DFT results

According to CCSD(T)//ωB97X-D3(BJ), the gas-phase dissociation Cu(CO) → Cu + CO (remark: not checked against measurements) has an energy required to break the bond at T = 0 K of 0.43 eV. According to PBE0-D3(BJ)//ωB97X-D3(BJ), the gas-phase dissociation TiCpH3 → TiH3 + Cp (remark: not checked against measurements) has an energy required to break the bond at T = 0 K of 3.87 eV. According to B2GP-PLYP-D3(BJ)//ωB97X-D3(BJ), the gas-phase dissociation Ni(allyl)2 → Ni(allyl) + allyl (remark: not checked against measurements) has an energy required to break the bond at T = 0 K of 3.92 eV. At the r2SCAN-D4//ωB97X-D3(BJ) level, the gas-phase dissociation SiMe2F2 → SiMe2F + F (remark: not checked against measurements) shows an energy required to break the bond at T = 0 K of 6.86 eV. According to CCSD(T)//ωB97X-D3(BJ), the separation of gas-phase Fe(OH) into neutral Fe and OH fragments (remark: not checked against measurements; a ground state's spin is unsure) has an energy required to break the bond at T = 0 K of 3.47 eV. At the B2GP-PLYP-D3(BJ)//ωB97X-D3(BJ) level, cleavage of the Mo(NH3)–CO bond in gas-phase Mo(CO)(NH3) (remark: not checked against measurements; a ground state's spin is unsure) shows an energy required to break the bond at T = 0 K of 1.34 eV. According to PBE0-D3(BJ)//ωB97X-D3(BJ), the gas-phase dissociation SnMe2Br2 → SnMe2Br + Br (remark: not checked against measurements) has an energy required to break the bond at T = 0 K of 3.46 eV. At the CCSD(T)//ωB97X-D3(BJ) level, the gas-phase dissociation SiMe(NMe2)2 → SiMe(NMe2) + NMe2 (remark: not checked against measurements) shows an energy required to break the bond at T = 0 K of 2.22 eV. According to CCSD(T)//ωB97X-D3(BJ), the reaction MoCl2(OH)(g) → MoCl(OH)(g) + Cl(g) (remark: not checked against measurements) has an energy required to break the bond at T = 0 K of 4.12 eV. According to B2GP-PLYP-D3(BJ)//ωB97X-D3(BJ), the gas-phase dissociation GeH(OMe)3 → GeH(OMe)2 + OCH3 (remark: not checked against measurements) has an energy required to break the bond at T = 0 K of 3.93 eV. According to PBE0-D3(BJ)//ωB97X-D3(BJ), the gas-phase dissociation BF3(OMe2) → BF2(OMe2) + F (remark: not checked against measurements) has an energy required to break the bond at T = 0 K of 7.19 eV. At the B2GP-PLYP-D3(BJ)//ωB97X-D3(BJ) level, the gas-phase dissociation ReF5 → ReF4 + F (remark: not checked against measurements) shows an energy required to break the bond at T = 0 K of 4.07 eV. According to B2GP-PLYP-D3(BJ)//ωB97X-D3(BJ), the gas-phase dissociation ZnMe(GeH3) → Zn(GeH3) + CH3 (remark: not checked against measurements) has an energy required to break the bond at T = 0 K of 2.92 eV. According to PBE0-D3(BJ)//ωB97X-D3(BJ), the separation of gas-phase W(NH3) into neutral W and NH3 fragments (remark: not checked against measurements; a ground state's spin is unsure) has an energy required to break the bond at T = 0 K of 0.76 eV. According to r2SCAN-D4//ωB97X-D3(BJ), the gas-phase dissociation GaMe2(iPr) → GaMe2 + iPr (remark: not checked against measurements) has an energy required to break the bond at T = 0 K of 2.53 eV. At the ωB97M-V//ωB97X-D3(BJ) level, the gas-phase dissociation W(tBu)F5 → W(tBu)F4 + F (remark: not checked against measurements) shows an energy required to break the bond at T = 0 K of 4.15 eV. According to CCSD(T)//ωB97X-D3(BJ), cleavage of the SnCl2–OH bond in gas-phase SnCl2(OH) (remark: not checked against measurements) has an energy required to break the bond at T = 0 K of 1.84 eV. According to r2SCAN-D4//ωB97X-D3(BJ), the gas-phase dissociation Ni(CO)2(PMe3) → Ni(CO)(PMe3) + CO (remark: not checked against measurements) has an energy required to break the bond at T = 0 K of 1.92 eV. According to CCSD(T)//ωB97X-D3(BJ), the gas-phase dissociation RhClBr → RhCl + Br (remark: not checked against measurements) has an energy required to break the bond at T = 0 K of 2.64 eV. At the ωB97M-V//ωB97X-D3(BJ) level, the gas-phase dissociation SFBr → SF + Br (remark: not checked against measurements) shows an energy required to break the bond at T = 0 K of 2.26 eV. According to CCSD(T)//ωB97X-D3(BJ), the gas-phase dissociation CH2FCF2 → CF2 + CH2F (parent molecule: 1,1,2-trifluoroethyl radical) (remark: not checked against measurements) has an energy required to break the bond at T = 0 K of 2.34 eV. According to r2SCAN-D4//ωB97X-D3(BJ), the gas-phase dissociation CoCp(CO)(NH3) → CoCp(NH3) + CO (remark: not checked against measurements; a ground state's spin is unsure) has an energy required to break the bond at T = 0 K of 1.65 eV. According to ωB97M-V//ωB97X-D3(BJ), the gas-phase dissociation GeMe(OMe) → GeMe + OCH3 (remark: not checked against measurements) has an energy required to break the bond at T = 0 K of 3.81 eV. According to r2SCAN-D4//ωB97X-D3(BJ), the gas-phase dissociation Mg(NH2)(NEtMe) → Mg(NEtMe) + NH2 (remark: not checked against measurements) has an energy required to break the bond at T = 0 K of 3.35 eV. At the PBE0-D3(BJ)//ωB97X-D3(BJ) level, the gas-phase dissociation nHexNH2 → CH3CH2CH2CH2CH2CHNH2 + H (parent molecule: hexylamine) (remark: not checked against measurements) shows an energy required to break the bond at T = 0 K of 3.70 eV. At the PBE0-D3(BJ)//ωB97X-D3(BJ) level, the gas-phase dissociation Hacnac → CH3C(O)CHC(CH3)NH + CH3 (parent molecule: 4-methylamino-3-penten-2-one) (remark: not checked against measurements) shows an energy required to break the bond at T = 0 K of 3.38 eV. At the PBE0-D3(BJ)//ωB97X-D3(BJ) level, the gas-phase dissociation MgCl(NEt2) → Mg(NEt2) + Cl (remark: not checked against measurements) shows an energy required to break the bond at T = 0 K of 4.79 eV. At the CCSD(T)//ωB97X-D3(BJ) level, the gas-phase dissociation C2H3F → CH2=CF + H (parent molecule: fluoroethylene) (remark: not checked against measurements) shows an energy required to break the bond at T = 0 K of 4.78 eV. According to r2SCAN-D4//ωB97X-D3(BJ), the reaction CHBrI2(g) → CHBrI(g) + I(g) (remark: not checked against measurements) has an energy required to break the bond at T = 0 K of 1.72 eV. According to r2SCAN-D4//ωB97X-D3(BJ), the gas-phase dissociation SiH3CH2SiH2Me → CH3SiH2CH2SiH2 + H (parent molecule: 1,3-disilabutane) (remark: not checked against measurements) has an energy required to break the bond at T = 0 K of 3.69 eV. According to r2SCAN-D4//ωB97X-D3(BJ), the gas-phase dissociation SOF2 → SOF + F (remark: not checked against measurements) has an energy required to break the bond at T = 0 K of 3.97 eV. At the r2SCAN-D4//ωB97X-D3(BJ) level, the gas-phase dissociation Fe(acac) → Fe + acac (acac: acetylacetonato) (remark: not checked against measurements; a ground state's spin is unsure) shows an energy required to break the bond at T = 0 K of 3.80 eV.